Calculated properties

GGA-PBEsol predicts that WMoIrAg (Pmm2, No. 25) has a Debye characteristic temperature from elastic data of 358.2 K. GGA-PBEsol predicts that Na2CdTiO4 (I-4) has a Debye characteristic temperature from elastic data of 322.9 K. PET-OMat-S (machine-learned potential) predicts that ThTlAuS3 (Cmcm, No. 63) has a Debye characteristic temperature from elastic data of 137.2 K. GGA-PBEsol gives La2CuSi (R3m, No. 160) a Debye characteristic temperature from elastic data of 252.8 K. GGA-PBEsol gives InSiO3 (P-31m, No. 162) a Debye characteristic temperature from elastic data of 467.9 K. GGA-PBEsol gives Be2Zn3SSe4 (I-4m2, No. 119) a Debye characteristic temperature from elastic data of 340.6 K. GGA-PBEsol predicts that InGa3AlSb5 (Cm, No. 8) has a Debye characteristic temperature from elastic data of 244.0 K. GGA-PBEsol predicts that Sc4AsTe4 (C2/m, No. 12) has a Debye characteristic temperature from elastic data of 291.8 K. SOGGA11 gives Ba3Sr3ZrO8 (C2/m) a Debye characteristic temperature from elastic data of 340.2 K. PET-OMAD-S (machine-learned potential) predicts that In2Al3P4As (Imm2, No. 44) has a Debye characteristic temperature from elastic data of 358.1 K. PET-OMat-S (machine-learned potential) gives GdSc3Cu16Ga4 (P-43m, No. 215) a Debye characteristic temperature from elastic data of 330.0 K. PET-MAD-S 1.6 (machine-learned potential) gives Sr4PSbICl (P2/m, No. 10) a Debye characteristic temperature from elastic data of 204.8 K. GGA-PBEsol gives HfTaGa (Ima2, No. 46) a Debye characteristic temperature from elastic data of 354.9 K. MACE-MPA-0 (machine-learned potential) gives TiP4 (C2/c, No. 15) a Debye characteristic temperature from elastic data of 504.7 K. HSE predicts that Cs3Bi3S3TeSe2 (Cm) has a Debye characteristic temperature from elastic data of 178.1 K. GGA-PBEsol predicts that MgZr2In (I4/mmm) has a Debye characteristic temperature from elastic data of 290.9 K. r²SCAN predicts that Cs2AgAs (Cmcm, No. 63) has a Debye characteristic temperature from elastic data of 115.6 K. HSE predicts that Rb2Li4Ac2BiSb3 (Cm, No. 8) has a Debye characteristic temperature from elastic data of 198.3 K. GGA-PBEsol gives MgZnSi2As4 (Ama2, No. 40) a Debye characteristic temperature from elastic data of 289.9 K. GFN1-xTB (tight binding) predicts that Ga3BP4 (Pmm2, No. 25) has a Debye characteristic temperature from elastic data of 422.5 K. SevenNet-0 (machine-learned potential) predicts that YbPd4Pt (Cmmm) has a Debye characteristic temperature from elastic data of 245.9 K. HSE predicts that Rb5CuBiSb (R3m, No. 160) has a Debye characteristic temperature from elastic data of 103.5 K. GGA-PBEsol gives MgLa2Y (I-4m2, No. 119) a Debye characteristic temperature from elastic data of 197.7 K. GGA-PBEsol predicts that RuRh2Pt (I4/mmm, No. 139) has a Debye characteristic temperature from elastic data of 479.1 K. r²SCAN gives Y3AsSb2 (Fmmm, No. 69) a Debye characteristic temperature from elastic data of 301.6 K. PET-OMat-S (machine-learned potential) gives PtPdV6Ge4 (Pm, No. 6) a Debye characteristic temperature from elastic data of 333.3 K. PBEsol+D3(BJ) gives Rb2GeClBr3 (Immm, No. 71) a Debye characteristic temperature from elastic data of 159.2 K. GGA-PBEsol predicts that Sc2BiSe (C2/m) has a Debye characteristic temperature from elastic data of 292.4 K. HSE predicts that MgScGaSe4 (P222) has a Debye characteristic temperature from elastic data of 198.8 K. MACE-MPA-0 (machine-learned potential) predicts that InGa2Sb3 (Cmc2_1, No. 36) has a Debye characteristic temperature from elastic data of 219.6 K. GGA-PBEsol gives Cu3Ag3Sn2Sb2 (Pm, No. 6) a Debye characteristic temperature from elastic data of 198.1 K. GGA-PBEsol predicts that ZrTiSb2 (P2_1, No. 4) has a Debye characteristic temperature from elastic data of 346.8 K.